Computed values

Compound; Case; Theory; Remark; Result
N dangling bond (backed by three Si) with added H near the interface of Si3N4 on Si(111); 5.1 Å from interface 1 on the amorphous Si3N4 side; HISS; "one site in one model; a lower structure may be missing; not checked against measurements"; "hydrogen binding energy referenced to the free atom for a Fermi level at the silicon valence band edge (positive when bound) 3.68 eV; energy gained on binding a free hydrogen atom when the Fermi level lies at silicon mid-gap 2.97 eV; binding energy relative to an isolated H atom with the Fermi level at the Si conduction band minimum (positive = bound) 2.27 eV"
•Si≡C3 center with H added close to the interface of Al2O3 with (0001)-oriented 4H-SiC; in the 4H-SiC, 0.9 Å away from interface 1 with Al2O3, Si face (0001); r2SCAN; "one site in one model; a lower structure may be missing; the same calculation in HSE06 missed its lab check"; "binding energy with respect to atomic H (positive = exothermic binding), q = 0 → 0 3.77 eV; Eb(H) (free-atom reference, EF = EV of 4H-SiC, positive if bound) 2.63 eV; H binding energy relative to the gas-phase atom (positive when bound, EF midway between the VBM and CBM of 4H-SiC) 3.77 eV; H removal energy referenced to the free atom at EF = Ev + Eg of 4H-SiC (positive if bound) 3.29 eV"